{"formula": "Sr2Rh3IrSn4", "sg": "No. 115", "xc": "r2SCAN", "principal EFG component V_zz at the Ir site [×10²¹ V/m²]": 7.17, "quadrupole asymmetry parameter for iridium": 0.00}
{"formula": "NiPd3Zn", "sg": "C2/c", "xc": "r2SCAN", "average net Bader charge per Ni atom [e]": 0.29, "average net Bader charge per Pd atom [e]": -0.27, "average net Bader charge per Zn atom [e]": 0.53}
{"formula": "Fe3Al4", "sg": "No. 139", "xc": "r2SCAN+SOC", "magnetocrystalline anisotropy constant [MJ/m³]": -0.35, "magneto-crystalline anisotropy energy E_MCA [meV per magnetic atom]": -0.098}
{"formula": "norsethite BaMg(CO3)2", "sg": "No. 167", "case": "vanadium at the Mg position, at the allowed chemical potentials that minimize its formation energy", "xc": "r2SCAN with HSE06 band edges", "E_form (E_F at midgap) [eV]": 0.69}
{"formula": "YbIrGe", "sg": "Pnma", "xc": "r2SCAN", "energy of the lowest-lying plasmon [eV]": 16.75, "spectral width of the hyperbolic regime [eV]": 0.00}
{"formula": "FeNiRh4Ga2", "sg": "P4/mmm", "xc": "r2SCAN+SOC", "Fe orbital moment for magnetization along the c axis [Bohr magnetons]": 0.057, "Rh orbital moment for magnetization along the c axis [Bohr magnetons]": 0.029, "local orbital moment on Fe for spin quantisation along the a axis [Bohr magnetons]": 0.056, "local orbital moment on Rh for spin quantisation along the a axis [Bohr magnetons]": 0.028}
{"formula": "ZnInGaTe2Se2", "sg": "No. 1", "xc": "r2SCAN+rVV10", "root-mean-square displacement of gallium atoms along a at 298 K [Å]": 0.122, "root-mean-square displacement of gallium atoms along b at 298 K [Å]": 0.122, "root-mean-square displacement of gallium along the c axis at 298 K [Å]": 0.109, "root-mean-square displacement of tellurium atoms along a at 298 K [Å]": 0.115, "root-mean-square displacement of tellurium atoms along b at 298 K [Å]": 0.110, "root-mean-square displacement of tellurium along the c axis at 298 K [Å]": 0.111}
{"formula": "Ni4AuGa3", "sg": "No. 123", "xc": "r2SCAN", "abs(C_Q) for Au [MHz]": 127, "highest ν_NQR(Au) [MHz]": 63.3}